Calculated properties

[r2SCAN+rVV10//rev-vdW-DF2] elementary step SiH₂I* + * → SiHI* + H* on tetragonal WSi₂(112) with Si termination (remark: the same calculation in rev-vdW-DF2 missed its lab check): activation barrier from the adsorbed reactant = 0.53 eV
[DFT (PBEsol)] Cu self-diffusion along the coincidence interface of Cu(111) with Al-terminated α-Al2O3(0001), 13:4 surface unit cells, twist angle 13.9°, in-plane strain in Al₂O₃ of -4.2% and -4.2% (remark: the same calculation in r2SCAN missed its lab check; an idealized interface; the cell's two interfaces act on each other across the thin layer): migration barrier of the Cu vacancy (along [-101]) = 1.17 eV, migration barrier of the Cu vacancy (along [1-21]) = 1.17 eV
[ωB97X-D3(BJ)] gaseous CBrI2⁺, singlet, cation of: bromodiiodomethyl radical: zero-point energy = 0.164 eV
[HISS] monoclinic HfO₂ (P2₁/c), Moᵢ, total magnetization (μB): 1 for q = +3, 2 for q = +2, metastable minimum for q = +3 (remark: such values missed their lab check): relaxation energy (charge +3, from the geometry of charge +2) = 1.03 eV, Huang Rhys factor (charge +3, from the geometry of charge +2) = 22, effective phonon energy (charge +3, along the +3/+2 configuration coordinate) = 41 meV, relaxation energy (charge +2, from the geometry of charge +3) = 1.03 eV, Huang Rhys factor (charge +2, from the geometry of charge +3) = 23, effective phonon energy (charge +2, along the +3/+2 configuration coordinate) = 39 meV
[r2SCAN+rVV10] a free-standing (011) film of 8 cation layers cut from polar orthorhombic (Pca21) Hf0.5Zr0.5O2, polar axis c, Hf and Zr in alternate planes, with 2 × (F⁻ added on the positive face and O replaced by F on the negative face) per 37 Å² cell, faces named by its polarization as cut (remark: not checked against measurements; the film left that phase as it relaxed, and what it became depends on the search): effective coordination number in cation layer 7 (counted from the polarization's positive face) = 6.7, effective coordination number in cation layer 8 (counted from the polarization's positive face) = 5.5
[HSE06 ΔSCF] orthorhombic Hf0.5Zr0.5O2(100) on amorphous SiO2, Si atom (bonded to 4 O at 1.61 to 1.74 Å and 1 H at 1.62 Å; bonded to the added H; 0.5 Å into the amorphous SiO2 from the interface) at interstitial H (charge -1; 0.4 Å into the amorphous SiO2 from the interface) in a stack (remark: atoms' shifts narrowly missed their lab check; one small model of the interface; the alloy is an ordered stand-in; the frozen core made Si's shifts 12% too large in test molecules): core-level Si 2p binding-energy shift (relative to the same atom without the defect) = -0.70 eV
[r2SCAN+rVV10 on r2SCAN geometries] extra Sn atom in amorphous SiOₓ with x = 1.5, charge state q = +2, electron chemical potential at midgap, average over the cells' most stable sites (remark: not checked against measurements; the glass is a bond-switching model): solution energy (against bulk Sn) = 4.04 eV, solution energy (against a free Sn atom) = 0.65 eV
[ωB97X-D3(BJ)] gaseous Hf(NEt2)2⁺, doublet, rearranged, cation of: bis(diethylamido)hafnium: shortest Hf-N distance = 1.968 Å
[LAK on r2SCAN geometries] amorphous InGaZnO₄, O atom (bonded to 1 In and 2 Ga; 2.80 Å from the defect) at an O vacancy (charge 0; the missing O was bonded to 1 In, 1 Ga and 1 Zn; nearest metals Ga at 1.8 Å, In at 2.1 Å, Zn at 2.4 Å, Ga at 2.8 Å and Ga at 3.2 Å) (remark: such values missed their lab check; a learned potential made the glass; it may ionize in a larger cell): quadrupole coupling C_Q of ¹⁷O = 5.52 MHz
[LAK on r2SCAN geometries] amorphous multicomponent oxide with In, Ga and Zn cations in a mole ratio of 1:2:1, 18 Zn atoms, non-defective cell, melt-quench realization 1 (remark: such values missed their lab check; a learned potential made the glass): mean size of the quadrupole coupling C_Q of ⁶⁷Zn (over all) = 25.5 MHz, mean size of the quadrupole coupling C_Q of ⁶⁷Zn (over the 12 bonded to 4 O) = 26.3 MHz, mean size of the quadrupole coupling C_Q of ⁶⁷Zn (over the 6 bonded to 5 O) = 23.9 MHz
[r2SCAN+rVV10] Al(111)/w-Al₀.₆₇Sc₀.₃₃N(0001)/Al(111) capacitor in short circuit, 8 cation planes thick, ordered alloy with zigzag chains of the rarer cation, fcc Al strained to fit the film, abrupt single-domain model, with 1/3 N added for each outermost cation at its top interface, polarized toward the top interface, planes counted from the interface that the polarization points away from (remark: not checked against measurements; an electrode reconstructed): mean cation Bader charge in cation plane 1 = 2.22 e, mean cation Bader charge in cation plane 2 = 2.23 e, mean cation Bader charge in cation plane 3 = 2.22 e, mean cation Bader charge in cation plane 4 = 2.23 e, mean cation Bader charge in cation plane 5 = 2.23 e, mean cation Bader charge in cation plane 6 = 2.23 e
[rev-vdW-DF2//r2SCAN+rVV10] clean Mo(110) surface, reaction Mo(NMe2)4 → Mo(NMe2)3* + NMe2* (Mo(NMe2)4 = tetrakis(dimethylamido)molybdenum) at a full inhibitor layer of acetylacetone (enol) (bound by Hacac → C5H7O2* + ½ H2; 3.3 per nm²), less one molecule per cell,, A = 1.54 nm² per cell (remark: not checked against measurements; a product has no bond to the surface, and might desorb): reaction energy (from the separated reactants to the adsorbed products) = 0.16 eV
[r2SCAN+rVV10] bare Pt(111), reaction Hf(MeCp)2Me2 → C14H19Hf* + H* (by C-H scission; Hf(MeCp)2Me2 = dimethylbis(methylcyclopentadienyl)hafnium), 1.07 nm² cell (remark: this method missed its lab check on barriers; a lower path may exist; its electronic state is in doubt): transition-state energy (relative to the separated reactants) = -1.99 eV
[HSE06 hybrid DFT] Hf on Zn's site with added H near the interface of amorphous Al2O3 on amorphous InGaZn4O7, 2.3 Å into the amorphous InGaZn4O7 from interface 1 (remark: one site in one model; not checked against measurements): passivation reaction energy (negative if exothermic) exchanging atoms with H2 molecules (Fermi level at mid-gap of amorphous InGaZn4O7) = -1.16 eV
[PBE0-D3(BJ)//ωB97X-D3(BJ)] the gas-phase ion-pair formation e⁻ + Rh(allyl)(CO)3 → Rh(CO)3⁻ + allyl⁺ + e⁻ (remark: not checked against measurements): thermochemical threshold energy at 0 K = 8.08 eV
[HSE06 hybrid DFT] α-quartz SiO₂ (P3₂21), V_{Si}–Zr_{Si} pair, charge -1, spin 1/2, about C1 symmetry, nucleus: O with 1 Si at 1.59 Å and 1 Zr at 2.10 Å, part of the defect, 2.66 Å from the atom with the most spin: principal ¹⁷O hyperfine value (smallest in size) = -2.07 MHz, principal ¹⁷O hyperfine value (middle in size) = -2.30 MHz, principal ¹⁷O hyperfine value (largest in size) = -15.8 MHz, core-polarization part of the isotropic ¹⁷O hyperfine coupling = 3.50 MHz